La₃Pd₄Ge₄ (Immm, No. 71)
functional: r²SCAN
wavelength of the dip in reflectivity: 420 nm
dip reflectance: 36 %

BaVOF₄ (Pca2₁, No. 29)
functional: r2SCAN+U
mean-field critical temperature: 105 K
θCW: 105 K
magnon bandwidth W: 102 meV
spin wave stiffness parameter Dsw: 7.9 meV Å²
magnetic exchange stiffness (Aex): 0.03 pJ/m

Mg₂Sn₅ (Pmmn, No. 59)
functional: r²SCAN
volume per atom: 25.7 A^3/atom

TlIrO₃ (R-3, No. 148)
functional: HSE
computed smallest direct gap: 0.75 eV